| crystal | symmetry | functional | result |
|---|---|---|---|
| CrS<sub>2</sub>O<sub>8</sub> | P1 | hybrid DFT (HSE06) | size of the largest magnetic moment inside any chromium atomic sphere 2.43 μB; size of the largest magnetic moment inside any oxygen atomic sphere 0.17 μB |
| Al<sub>5</sub>NiZr | P4/mmm | DFT (r2SCAN) | unscreened Drude plasma energy 4.83 eV; lowest principal unscreened plasma frequency 3.25 eV; lowest bulk plasmon energy 16.44 eV; solar absorptivity of the opaque material 44 %; VLT (10 nm film) 23 %; bandwidth of hyperbolic dispersion 0.00 eV |
| Bi2TeSCl2 | P3m1 | r2SCAN+rVV10 | electron effective mass m* 0.59 m0 |
| In<sub>2</sub>ZnF<sub>4</sub> | P2<sub>1</sub>/m | r2SCAN+rVV10 | number of 3d electrons per zinc atom in filled states 9.9; band center ε_3d − E<sub>VBM</sub> of occupied Zn states -7.01 eV; number of 5s electrons per indium atom in filled states 1.6; band center ε_5s − E<sub>VBM</sub> of occupied In states -3.38 eV; number of 5p electrons per indium atom in filled states 0.8; band center ε_5p − E<sub>VBM</sub> of occupied In states -4.85 eV |